gas-phase ion-pair formation e⁻ + CrO2(NMe2)2 → CrO(NMe2)2⁺ + O⁻ + e⁻ by PBE0-D3(BJ)//ωB97X-D3(BJ) (remark: not checked against measurements; the double hybrid and the other functionals disagree) -> thermochemical threshold energy at 0 K 10.23 eV
ZnInGaO4 (R3m), Ce_Zn, ordered model, charge +2, no free-carrier scattering, 1e20 defects/cm³, averaged over directions by r2SCAN + T-matrix and Boltzmann transport (remark: this method missed its lab check on dopants that give free carriers; the defect's scattering is probably a little low; the real, disordered material conducts heat much less well; probably a little high, from the phonon mesh) -> reduction of the lattice thermal conductivity at 300 K 42 %, added thermal resistivity at 300 K 30 m K/kW
amorphous ternary oxide containing indium and gallium in a mole ratio of 3 to 1, O atom (neighbours Ga at 1.81 Å (which has 4 O), In at 2.19 Å (5 O), In at 2.37 Å (7 O); 2.48 Å from the defect) at an O vacancy holding two H (charge 0; as two H on metals; the missing O was bonded to 2 In and 2 Ga; nearest metals Ga at 1.8 Å, In at 2.3 Å, Ga at 2.5 Å, In at 2.6 Å and Ga at 3.5 Å) by r2SCAN (remark: not checked against measurements; a learned potential made the glass; with the core hole its sign may differ) -> initial-state O 1s binding-energy shift (relative to its element's mean in the defect-free film) -0.49 eV, initial-state O 1s binding-energy shift (relative to the same atom without the defect) -0.64 eV
rutile TiO2, Mo_Ti, charge +1, spin 1/2, about Cs symmetry, nucleus: Ti with 6 O at 1.91 to 2.02 Å, 2.99 Å from the atom with the most spin, mean of 2 alike by HSE06 (remark: hardly checked against measurements for such a metal; its structure isn't quite that of the measured centre) -> principal ⁴⁷Ti hyperfine value (smallest in size) -8.51 MHz, principal ⁴⁷Ti hyperfine value (middle in size) -9.21 MHz, principal ⁴⁷Ti hyperfine value (largest in size) -9.77 MHz, core-polarization part of the isotropic ⁴⁷Ti hyperfine coupling 0.42 MHz